First-principles data

r2SCAN on r2SCAN+rVV10 geometries predicts that an S atom (bonded to 2 H, and to Si of the surface) of intact adsorbed H2S on bare (10-10) β-Si3N4 (surface concentration Γ = 0.76 nm⁻²) (remark: less sure, as electrons probably drifted into a level that the hole pulls down) has a Bader charge of S with the core hole (hole charge included) of -0.13 e and an increase in the adsorbate's Bader electron population with the core hole (an overestimate of the charge transfer) of 0.29.
r2SCAN predicts that orthorhombic Cu3Sn (Pmmn) (D0a, axes ordered b < c < a, [100] tension with all other stress components relaxed to zero) has a length of the most stretched Cu–Cu bond at 0% tensile strain of 2.769 angstrom, a length of the most stretched Cu–Cu bond at 1% tensile strain of 2.802 angstrom, a length of the most stretched Cu–Cu bond at 2.5% tensile strain of 2.853 angstrom, a length of the most stretched Cu–Cu bond at 5% tensile strain of 2.938 angstrom, a length of the most stretched Cu–Cu bond at 7.5% tensile strain of 3.035 angstrom and a length of the most stretched Cu–Cu bond at 8.8% tensile strain of 3.078 angstrom.
r2SCAN on r2SCAN+rVV10 geometries gives a surface N atom (bonded to 3 Ga, and to Ta of the adsorbate; 0.1 Å above the adsorbate-free surface's top heavy atom; one of 2 alike) beside intact adsorbed TaCl5 on clean GaN(10-10) slab (surface concentration Γ = 1.01 nm⁻²) (remark: partly dissociated, with a bond stretched by over 18%) a ground-state partial charge on N from Bader analysis of -1.54 e and a Bader charge of N with the core hole (hole charge included) of -1.32 e.
PBEsol gives the band of the O-H stretch of OH bonded to Al (one mode per cell) on AlN(0001) with H2O on one quarter of the topmost Al atoms and OH on all the others (cell area 1.0 nm²) (remark: not checked against measurements; the slab has an unscreened polarization field; rough, from few k-points) an IR intensity per cell summed over both in-plane directions of 41 km/mol.
BEEF-vdW on rev-vdW-DF2 geometries predicts that an ordered monolayer of the silanetriol C11H27NO3Si (O-H* + R-Si(OH)3 → O-Si(OH)2R* + H2O, R = 11-aminoundecyl) on 4H-SiC(0001), with one OH on each top Si atom (3.49 molecules per nm², 2 per cell) (remark: this kind of calculation missed its lab check; on the hexagonally stacked one of this polytype's two terraces; such changes were mostly too negative; the silanes aren't cross-linked; the uncoated slab has two close forms, which differ in work function) has a coating-induced vacuum level shift without band bending of 0.30 eV.
optB88-vdW//rev-vdW-DF2 gives the elementary step Ta(NH)I4* → Ta(HI)NI3* on the N termination of ε-TaN(10-11) (remark: this method puts whole depositions too far uphill) an energy change of the surface reaction, each species adsorbed on its own of 1.29 eV.
DD-RSH-CAM predicts that the P_{Zn} defect in cubic ordered Mg0.125Zn0.875Se (F-43m) (site 24g of an ordered alloy, 4 Se neighbours, ⟨d⟩ = 2.46 Å) (remark: a charge may not be stable) has a (+3/+2) charge transition level above the VBM of 0.68 eV, a (+3/+2) charge transition level below the CBM of 2.52 eV, a (+2/+1) charge transition level above the VBM of 0.81 eV and a (+2/+1) charge transition level below the CBM of 2.39 eV.
r2SCAN on HSE06 geometries gives Zn on Ga's site next to Zn on Ga's site in zinc-blende GaP (F-43m) (charge -1, spin 1/2, about C2v symmetry, nucleus: Zn with 4 P at 2.35 to 2.39 Å, part of the defect, 2.39 Å from the atom with the most spin, mean of 2 alike) (remark: probably depends on the cell's size; the isotropic part lacks core polarization) an isotropic hyperfine coupling constant of ⁶⁷Zn of -10.6 MHz and a Zn-67 anisotropic HFCC A_dip (A∥ = A_iso + 2A_dip) of 3.05 MHz.